DFT results

a-InGaZnO (In:Ga:Zn = 3:2:1), In atom (bonded to 5 O and 1 H; to 6 O without the defect; 1.92 Å from the defect) at an O vacancy holding two H (charge 0; as two H on metals; the missing O was bonded to 2 In and 2 Ga; nearest metals Ga at 1.6 Å, Ga at 1.9 Å, In at 2.9 Å, In at 3.4 Å and In at 3.5 Å); r²SCAN (remark: not checked against measurements; a learned potential made the glass; includes a lasting rearrangement of the glass; with the core hole its sign may differ); initial-state chemical shift of the In 1s binding energy from its mean in the defect-free film 0.78 eV; initial-state chemical shift of the In 1s XPS binding energy from the same atom's defect-free value 0.65 eV
amorphous In-Zn-O with In:Zn = 5:1, In atom (bonded to 6 O; 2.44 Å from the defect) at interstitial H (charge +1; as a hydroxyl; nearest metals Zn at 2.3 Å, In at 2.4 Å, In at 2.4 Å, In at 2.6 Å and In at 3.7 Å); r²SCAN (remark: not checked against measurements; a learned potential made the glass; without the cell's charged background, about 0.2 eV higher per unit of positive charge; with the core hole its sign may differ); initial-state chemical shift of the In 1s binding energy from its mean in the defect-free film -0.05 eV; initial-state chemical shift of the In 1s XPS binding energy from the same atom's defect-free value 0.33 eV